Computed values

Task: estimate the r2SCAN+U+rVV10 result for MnCl2 in P-3m1.
Answer: manganese 3d occupation number per atom 5.2, DOS-weighted average of E − E_VBM over occupied Mn 3d states -2.81 eV, chlorine 3p occupation number per atom 5.6 and DOS-weighted average of E − E_VBM over occupied Cl 3p states -2.61 eV

Task: estimate the r2SCAN result for cubic Hf₄Ru₇Si₆ (hafnium ruthenium silicide) in Im3̄m.
Answer: hafnium 5d occupation number per atom 2.9, occupied Hf 5d band center relative to the Fermi level -3.08 eV, ruthenium 4d occupation number per atom 7.4, occupied Ru 4d band center relative to the Fermi level -2.75 eV, silicon 3p occupation number per atom 2.9 and occupied Si 3p band center relative to the Fermi level -3.64 eV

Task: estimate the r2SCAN result for Mg2Au4ZnGe in R-3m.
Answer: ħω_p (intraband, unscreened) 6.45 eV, minimum unscreened plasma energy over polarizations 6.00 eV, lowest-energy plasmon 12.09 eV, plasmonic figure of merit −ε′/ε″ at 633 nm 0.63, fraction of incident sunlight absorbed by an opaque specimen 25 % and daylight transmittance of a 10 nm film 13 %

Q: What does r2SCAN+rVV10 give for ZrGeSe3S in Cmc21?
A: The linear pressure coefficient of Eg is -65.5 meV/GPa, the calculated volumetric deformation potential of the energy gap is 1.80 eV, the calculated direct-gap volume deformation potential aV is 2.42 eV and the hydrostatic bulk modulus is 27.4 GPa.

Q: What does r2SCAN+rVV10 give for orthorhombic RbK₂RhCl₆ (rubidium potassium rhodium chloride) in Pmmn?
A: The chlorine 3p occupation number per atom is 5.6 and the DOS-weighted average of E − E_VBM over occupied Cl 3p states is -2.30 eV.

Q: What does r2SCAN give for YScCo2Ge2 in P-3m1?
A: The absorptive part of the interband relative permittivity at 3 eV is 10 and the absorptive part of the interband relative permittivity at 5 eV is 9.6.

Q: What does r2SCAN give for Mg14CoGa in Amm2?
A: The net magnetization is 0.0 Bohr magnetons per atom.

Q: What does r2SCAN give for monoclinic Bi₂TiO₅ (bismuth titanium oxide) in C2/c?
A: The electron effective mass is 1.10 mₑ.